The initial uptake of tricarbonyl(trimethylenemethane)ruthenium after the inhibitor benzenethiol (100 Pa; a layer with a one-molecule gap in each cell wherever it stays) on bare TiN(100) surface versus an amorphous SiO2 surface with 4.1 OH per nm² (precursor at 10 Pa) was studied in transition-state theory on r2SCAN+rVV10 (no better than guessing on published processes) (remark: this method missed its lab check on sticking probabilities; first steps on ideal surfaces, not a film's selectivity; one patch of a glass that a learned potential made; the reference surface relaxed to a lower form; the slab has a lower form; this approach missed its lab check on selectivity; uptake on TiN(100) is rough), where its log10 of the uptake rate on TiN(100) over that on SiO2 at 150 °C equals -4.7.